Calculated properties

At the GGA-PBEsol level, the band of the bend of OH bonded to Si (mixed with the Si-O stretch of OH bonded to Si; the 2nd highest in wavenumber of 3 such; 2 modes per cell) on SiO<sub>2</sub> (amorphous, surface OH: 4.1 nm⁻²) (cell covering 1.5 square nanometres) (remark: not checked against measurements; one small patch, and a learned potential made the glass; rough, from few k-points) shows an infrared intensity per cell, sum of the two in-plane polarizations of 380 km/mol.